We ran HSE06 hybrid DFT on NaBaAgTiS$_4$ (I$\bar{4}$, No. 82) and found that its electron effective mass is 1.28 electron masses.
We ran DFT (PBEsol) on B$_2$PAs (R3m, No. 160) and found that its electron effective mass is 0.30 electron masses.
When K$_2$ZrBr$_5$Cl (I4mm, No. 107) is calculated with DFT (PBEsol) (remark: doubtful), the electron effective mass is 1.21 electron masses.
When C$_{18}$H$_{10}$Cl$_2$O$_2$S$_2$ (P2$_1$/c, No. 14) is calculated with r²SCAN+D3(BJ), the electron effective mass is 1.58 electron masses.
We ran r2SCAN meta-GGA on Cd$_6$MgZnS$_6$Se$_2$ (Fmm2, No. 42) (+3.6% biaxial strain in the (010) plane) and found that its electron effective mass is 0.15 electron masses.
Experimentally, SiO2 (amorphous) has an electron mass of 0.5 m_e (film, tunnelling effective mass, thermally grown thin oxide, Fowler-Nordheim tunnelling). When silica (P2$_1$/c, No. 14) is calculated with SG4, the electron effective mass is 0.51 electron masses.
We ran HSE06+D3 on CIN (P4/nmm, No. 129) (on the lattice of CBrN) and found that its electron effective mass is 1.06 electron masses.
We ran PBEsol+D3(BJ) on alpha-Al$_4$SiC$_4$ (at 3 GPa) and found that its electron effective mass is 0.32 electron masses.
When CsRbLi$_2$Br$_4$ (Imm2, No. 44) (+2.4% shear strain between [100] and [010]) is calculated with vdW-DF-C09, the electron effective mass is 0.36 electron masses.
When HfTeSe4 (P2/m) is calculated with LAK, the electron effective mass is 0.20 electron masses.
When SnSiGeO$_6$ (P1, No. 1) (+1.6% biaxial strain in the (010) plane) is calculated with WC, the electron effective mass is 0.49 electron masses.
We ran SCAN on MgGeTeO$_6$ (P312, No. 149) and found that its electron effective mass is 0.37 electron masses.
When AsOF (Cc, No. 9) (+1% biaxial strain in the (100) plane) is calculated with TASK, the electron effective mass is 1.04 electron masses.
When Mg2AgGaSeO3 (Cm) is calculated with r2SCAN meta-GGA, the electron effective mass is 0.22 electron masses.
When CaGeTe$_2$ (P4/mmm, No. 123) is calculated with TASK, the electron effective mass is 0.08 electron masses.
We ran mTASK on PbHgSe2 (P3m1) and found that its electron effective mass is 0.19 electron masses.
We ran DFT (PBEsol) on Mn$_2$SeTe (Cm, No. 8) (remark: doubtful) and found that its electron effective mass is 1.37 electron masses.
We ran vdW-DF on tin disulfide (R$\bar{3}$m, No. 166) (+1.5% biaxial strain in the (10-10) plane) and found that its electron effective mass is 0.56 electron masses.
When germanium ditelluride (P4$_1$2$_1$2, No. 92) is calculated with r²SCAN-L, the electron effective mass is 0.53 electron masses.
We ran r²SCAN+rVV10 on C$_6$H$_{14}$F$_2$N$_2$O$_{10}$Sn$_2$ (P$\bar{1}$, No. 2) (remark: doubtful) and found that its electron effective mass is 3.21 electron masses.
When MnZnGa$_4$O$_8$ (F$\bar{4}$3m, No. 216) (+2% biaxial strain in the (111) plane) is calculated with DFT (PBEsol), the electron effective mass is 0.20 electron masses.
When ZrPtPb (F-43m) is calculated with DFT-LDA, the electron effective mass is 0.77 electron masses.
When Na2Mg2AsP (P-4m2) (on the lattice of Na2Cd2AsP) is calculated with PBEsol+D3, the electron effective mass is 0.10 electron masses.
We ran DFT-LDA on Ag1 O3 Se1 (P2_1/m) (remark: doubtful) and found that its electron effective mass is 2.01 electron masses.